Simulation summary

[DFT-PBEsol] α-Ga2O3 (R-3c), As on Ga's site, charge +2: interatomic separation r(As-O) for the 3 O atoms closest to As = 1.83 Å, As–O stretching force constant for the 3 nearest O neighbors = 9.2 eV/Å², d(As–O) for the 4th–6th nearest O atoms = 1.93 Å, As–O stretching force constant for the 4th to 6th nearest O atoms = 3.7 eV/Å²